Calculated properties

MgCd2Te3 (I-4m2) by DFT (PBE) (remark: doubtful) => ε<sub>∞</sub> (isotropic average) 7.585
CsI (Fm-3m) by DFT-LDA => ε<sub>∞</sub> (isotropic average) 3.045, polarization-averaged long-wavelength refractive index 1.745, optical anisotropy Δn (n<sub>e</sub> − n<sub>o</sub>) 0.000; vs measured: CsI (Pm-3m): electronic permittivity 3.09 (low temperature), refractive index 1.74 (mid-IR optics)
HfZrO3Se (Pmm2) by DFT (PBEsol) (remark: doubtful) => ε<sub>∞</sub> (isotropic average) 7.728, polarization-averaged long-wavelength refractive index 2.780
wurtzite GaN (P63mc) by DFT-LDA => ε<sub>∞</sub> (isotropic average) 5.794, polarization-averaged long-wavelength refractive index 2.407; vs measured: electronic permittivity 5.35, refractive index 2.6 (near the band-gap wavelength)
AgCu3O2 (R-3m) by DFT (PBEsol) (remark: doubtful) => ε<sub>∞</sub> (isotropic average) 9.503, polarization-averaged long-wavelength refractive index 3.083
B1 ZnO by DFT (PBE) => ε<sub>∞</sub> (isotropic average) 5.550; vs measured: ZnO (P63mc): electronic permittivity 3.7 (optical frequencies)
ordered Sn<sub>0.75</sub>Si<sub>0.25</sub>C (P-43m, No. 215) by DFT (PBEsol) => ε<sub>∞</sub> (isotropic average) 8.941, polarization-averaged long-wavelength refractive index 2.990, optical anisotropy Δn (n<sub>e</sub> − n<sub>o</sub>) 0.000
AgCl (F-43m, No. 216) by DFT (PBE) (remark: doubtful) => ε<sub>∞</sub> (isotropic average) 3.763, polarization-averaged long-wavelength refractive index 1.940; vs measured: AgCl (Fm-3m): electronic permittivity 3.9, refractive index 2
YScInN<sub>3</sub> (I4mm, No. 107), -2% isotropic strain within the (100) plane by DFT (PBE) (remark: doubtful) => ε<sub>∞</sub> (isotropic average) 10.45, polarization-averaged long-wavelength refractive index 3.233
CaCd<sub>3</sub>Zn<sub>2</sub>S<sub>6</sub> (P3m1, No. 156) by DFT (PBEsol) => ε<sub>∞</sub> (isotropic average) 5.777, polarization-averaged long-wavelength refractive index 2.404
NaInO<sub>2</sub> (R-3m, No. 166), +2.4% isotropic strain within the (0001) plane by DFT (PBE) => ε<sub>∞</sub> (isotropic average) 4.091, polarization-averaged long-wavelength refractive index 2.023
Al8P3As5 (Pm), -3.6% uniaxial strain along [001], other dimensions held by DFT (PBEsol) (remark: doubtful) => ε<sub>∞</sub> (isotropic average) 8.972, polarization-averaged long-wavelength refractive index 2.995